According to ωB97X-D3(BJ), the vapor-phase oxidative addition (OA) step Pt(CH₂CHCH₂)₂ + HBr → PtH(CH₂CHCH₂)₂Br has a Hirshfeld charge on the Pt in the first reactant of 0.27 e, a Br-H distance (reacting bond in the second reactant) of 1.42 Å, a Br-H Mayer bond order (reacting bond in the second reactant) of 0.99 and a Hirshfeld charge on the Br in the second reactant of -0.10 e.